First-principles data

With r2SCAN, we obtain for Mg at the [12̄10](101̄1) STGB in hcp Ru (tilt axis [12̄10], boundary plane (101̄1)) (solute concentration at the boundary of 1 atom/0.66 nm²) (remark: not checked against measurements) a free-surface segregation energy from a substitutional site in bulk Ru (negative if bound) (solute left where the cleavage finds it) of -1.52 eV. With r2SCAN, we obtain for Ta at the coincidence-lattice interface of Ru(0001) on Ti(0001) (solute coverage 1 atom per 1.01 nm², 16:13 coincidence cell, 13.9° rotation, Ti strained 2.2% and 2.2%) (remark: not checked against measurements; an idealized interface, with no sites tried inside the Ti; the conductor would break within itself first) a free-surface segregation energy from a substitutional site in bulk Ru (negative if bound) (solute on the Ti fracture surface) of 2.95 eV. With r2SCAN, we obtain for Co at the coincidence interface of Ru(0001) with N-terminated WC-type TaN(0001) (one solute atom per 1.01 nm², matched at 16:13 surface cells, rotated by 13.9°, TaN strained by 2.2% and 2.2%) (remark: not checked against measurements; an idealized interface, with no sites tried inside the TaN; the fracture surfaces are metastable) a free-surface segregation energy from a substitutional site in bulk Ru (negative if bound) (solute on the TaN fracture surface) of -0.64 eV. Calculations on Ti at the coincidence interface of Ru(0001) with TiN(001) (one solute atom per 1.01 nm², matched at 16:11 surface cells, rotated by 4.3°, TiN strained by 3.1% and -0.2%) with r2SCAN (remark: not checked against measurements; an idealized interface, with no sites tried inside the TiN) yield a free-surface segregation energy from a substitutional site in bulk Ru (negative if bound) (solute on the Ru fracture surface) of -0.59 eV. Calculations on Cu at the Ru(0001)/Si-terminated 3C-SiC(111) coincidence interface (areal solute density 1/0.76 nm⁻², commensurate 4:3 surface cells, θ = 30°, ε(SiC) = 1.4%, 1.4%) with r2SCAN (remark: not checked against measurements; an idealized interface, with no sites tried inside the SiC) yield a free-surface segregation energy from a substitutional site in bulk Ru (negative if bound) (solute on the Ru fracture surface) of -0.92 eV.